{"compound": "titanium aluminum nitride Ti₂AlN", "space_group": "P6₃/mmc", "system": "gallium incorporated on the aluminum sublattice (Ga_Al), 1 out of 8", "method": "HSE06", "remark": "doubtful: it includes the strain energy of another functional's geometry", "substitution energy [eV]": -0.10}
{"compound": "intermetallic MnNi₂Al₄", "space_group": "R3̄m", "system": "copper incorporated on the nickel sublattice (Cu_Ni), 1 out of 8", "method": "LDA", "remark": "doubtful: it includes the strain energy of another functional's geometry", "substitution energy [eV]": 0.74}
{"compound": "CaAu2Al", "space_group": "R-3m", "system": "Zr substituting for Ca, 1 in 8", "method": "LDA", "remark": "doubtful: it includes the strain energy of another functional's geometry", "substitution energy [eV]": 0.80}
{"compound": "intermetallic BaPd₂Al₉", "space_group": "P6/mmm", "system": "platinum incorporated on the palladium sublattice (Pt_Pd), 1 out of 4", "method": "LDA", "remark": "doubtful: it includes the strain energy of another functional's geometry", "substitution energy [eV]": -0.62}
{"compound": "ordered Hf₀.₅Zr₀.₅SeTe", "space_group": "P3m1", "system": "indium incorporated on the zirconium sublattice (In_Zr) (site 1 of 2), 1 out of 6", "method": "PET-OMAD-S (machine-learned potential)", "remark": "doubtful: it includes the strain energy of another functional's geometry", "substitution energy [eV]": 2.98}
{"compound": "beryllium cadmium selenide BeCdSe₂", "space_group": "Pmn2₁", "system": "magnesium incorporated on the beryllium sublattice (Mg_Be), 1 out of 8", "method": "PBEsol", "substitution energy [eV]": -0.84}
{"compound": "chalcopyrite ZnGeP2", "space_group": "I-42d", "system": "Mg substituting for Zn, 1 in 8", "method": "PBEsol", "substitution energy [eV]": -0.14}
{"compound": "ScHfN2", "space_group": "P4/mmm", "system": "V substituting for Hf, 1 in 8", "method": "SevenNet-l3i5 (machine-learned potential)", "substitution energy [eV]": 1.83}
{"compound": "tungsten nickel phosphide WNiP", "space_group": "P31m", "system": "arsenic incorporated on the phosphorus sublattice (As_P) (3-fold site), 1 out of 9", "method": "PBEsol", "substitution energy [eV]": 1.41}
{"compound": "fergusonite LuNbO₄", "space_group": "C2/c", "system": "indium incorporated on the niobium sublattice (In_Nb), 1 out of 4", "method": "r2SCAN", "remark": "doubtful: it includes the strain energy of another functional's geometry", "substitution energy [eV]": 8.83}
{"compound": "intermetallic IrCo₃Ag₃Cu", "space_group": "P4̄m2", "system": "zinc incorporated on the iridium sublattice (Zn_Ir), 1 out of 4", "method": "PBEsol", "substitution energy [eV]": -1.33}
{"compound": "intermetallic MnRu₄FeGa₂", "space_group": "P4/mmm", "system": "silicon incorporated on the gallium sublattice (Si_Ga) (site 1 of 2), 1 out of 8", "method": "r2SCAN+rVV10", "substitution energy [eV]": -1.05}
{"compound": "HgAl₂SeTe₃", "space_group": "P1", "system": "antimony incorporated on the selenium sublattice (Sb_Se), 1 out of 5", "method": "PET-OMat-S+D3(BJ) (machine-learned potential)", "substitution energy [eV]": 1.90}
{"compound": "ordered Ba₀.₅Sr₀.₅AgSb", "space_group": "P3̄m1", "system": "arsenic incorporated on the antimony sublattice (As_Sb), 1 out of 8", "method": "r2SCAN", "substitution energy [eV]": 0.02}
{"compound": "intermetallic Hf₂Ni₃Cu₄", "space_group": "C2/m", "system": "zirconium incorporated on the hafnium sublattice (Zr_Hf), 1 out of 8", "method": "r2SCAN+rVV10", "remark": "doubtful: it includes the strain energy of another functional's geometry", "substitution energy [eV]": 0.08}
{"compound": "Ni₂GeO₄", "space_group": "Fd3̄m", "system": "tantalum incorporated on the germanium sublattice (Ta_Ge), 1 out of 4", "method": "rMS-RPBEl", "remark": "doubtful: it includes the strain energy of another functional's geometry", "substitution energy [eV]": -2.02}
{"compound": "tantalum titanium vanadium carbide Ta₃Ti₂VC₆", "space_group": "P1̄", "system": "molybdenum incorporated on the tantalum sublattice (Mo_Ta) (site 2 of 2), 1 out of 6", "method": "PET-MAD-S 1.6 (machine-learned potential)", "substitution energy [eV]": 1.44}
{"compound": "intermetallic Pt₃Al", "space_group": "P4/mbm", "system": "yttrium incorporated on the platinum sublattice (Y_Pt) (site 2 of 3), 1 out of 24", "method": "N12", "substitution energy [eV]": -1.22}
{"compound": "vanadium manganese cobalt silicide V₂Mn₃CoSi₂", "space_group": "R3m", "system": "gallium incorporated on the cobalt sublattice (Ga_Co), 1 out of 4", "method": "SevenNet-l3i5 (machine-learned potential)", "substitution energy [eV]": 1.43}
{"compound": "beryllium zinc telluride BeZn₄Te₅", "space_group": "R3m", "system": "bismuth incorporated on the zinc sublattice (Bi_Zn) (site 3 of 4), 1 out of 16", "method": "HSE06", "remark": "doubtful: it includes the strain energy of another functional's geometry", "substitution energy [eV]": 3.14}
{"compound": "intermetallic Bi₂Pd", "space_group": "Pa3̄", "system": "tin incorporated on the bismuth sublattice (Sn_Bi), 1 out of 16", "method": "HSE06", "substitution energy [eV]": -0.03}
{"compound": "intermetallic MgYAuCu", "space_group": "F4̄3m", "system": "silver incorporated on the gold sublattice (Ag_Au), 1 out of 8", "method": "HSE06", "substitution energy [eV]": 1.06}
{"compound": "SrMg6Sn2", "space_group": "P4/mmm", "system": "Sb substituting for Sn, 1 in 8", "method": "r2SCAN", "substitution energy [eV]": -0.42}
{"compound": "francium lead antimonide FrPbSb", "space_group": "C2/m", "system": "bismuth incorporated on the antimony sublattice (Bi_Sb), 1 out of 12", "method": "BEEF-vdW", "remark": "doubtful: it includes the strain energy of another functional's geometry", "substitution energy [eV]": 0.17}
{"compound": "intermetallic Pd₂Ag₇", "space_group": "P3̄1m", "system": "gold incorporated on the silver sublattice (Au_Ag) (next to 10 Ag and 2 Pd), 1 out of 21", "method": "SG4", "substitution energy [eV]": -0.17}
{"compound": "monoclinic As2Se3", "space_group": "P21/c", "system": "Co substituting for As (site 1 of 2), 1 in 16", "method": "LDA", "remark": "doubtful: it includes the strain energy of another functional's geometry", "substitution energy [eV]": 1.07}
{"compound": "ordered Cd₀.₅Hg₀.₅Se", "space_group": "I4̄2d", "system": "bismuth incorporated on the selenium sublattice (Bi_Se), 1 out of 16", "method": "GAM", "substitution energy [eV]": 1.66}
{"compound": "intermetallic ZrNi₄Ag", "space_group": "F4̄3m", "system": "gold incorporated on the silver sublattice (Au_Ag), 1 out of 4", "method": "PET-OMat-S (machine-learned potential)", "substitution energy [eV]": -0.61}
{"compound": "aluminum germanide Al₆Ge₅", "space_group": "R3̄c", "system": "antimony incorporated on the germanium sublattice (Sb_Ge) (6-fold site), 1 out of 30", "method": "PBEsol+D3", "remark": "doubtful: it includes the strain energy of another functional's geometry", "substitution energy [eV]": 0.57}
{"compound": "thallium tin chloride TlSnCl₃", "space_group": "R3̄", "system": "indium incorporated on the tin sublattice (In_Sn), 1 out of 6", "method": "LDA", "remark": "doubtful: it includes the strain energy of another functional's geometry", "substitution energy [eV]": 0.76}
{"compound": "YZrAs", "space_group": "P4/nmm", "system": "Bi substituting for As, 1 in 8", "method": "r2SCAN", "substitution energy [eV]": 1.57}
{"compound": "TaFeGe", "space_group": "P63mc", "system": "Mo substituting for Ta, 1 in 12", "method": "SOGGA", "remark": "doubtful: it includes the strain energy of another functional's geometry", "substitution energy [eV]": 0.72}